DFT results

| Compound | Symmetry | Method | Remark | Magnetic moment [μB/atom] |
|---|---|---|---|---|
| NbMn2AlC2 | P63/mmc | GGA-PBEsol | - | 0.00 |
| YBiHfO5 | P4mm | r2SCAN+rVV10 | - | 0.00 |
| ZrMoGa3 | Pmma | r²SCAN | - | 0.00 |
| Mn2Sc2Se5 | R3m | r2SCAN+rVV10 | the magnetic order is undecided | 0.14 |